{"formula": "AgHg2AlTe4", "sg": "I-42m, no. 121", "case": "under 6 GPa pressure", "xc": "HSE06 hybrid DFT", "change in volume [%]": -10.21}
{"formula": "ordered Sr0.5Ca0.5FBr", "sg": "P-1, no. 2", "xc": "DFT (PBEsol)", "remark": "without LO-TO splitting", "top optical phonon [cm⁻¹]": 398}
{"formula": "Zr2Nb2CN", "sg": "P2/m, no. 10", "xc": "r²SCAN+D3(BJ)", "elastic Debye temperature [K]": 487.7}
{"formula": "V4MgC2Sb", "sg": "P-6m2", "xc": "PBEsol+DMFT", "largest lasting moment of a d shell in the paramagnet [μB]": 0.226, "largest instantaneous moment of a d shell [μB]": 1.850, "mass enhancement of the quasiparticles": 1.276}